Crystal, Space group, Case, Method, Remark, Arsenic-75 quadrupolar coupling constant C_Q [MHz], Site spin magnetisation (Voronoi-cell integration) [electrons]
zincblende GaAs, "F-43m, no. 216", "pair made of a tin atom occupying a gallium lattice site and a nitrogen atom occupying an arsenic lattice site, charge 0, spin 1/2, about C3v symmetry, nucleus: As with 4 Ga at 2.46 Å, 8.27 Å from the atom with the most spin, mean of 3 alike", DD-PBE0 on HSE06 geometries, a mean over unlike nuclei or directions, 4.17, 0.017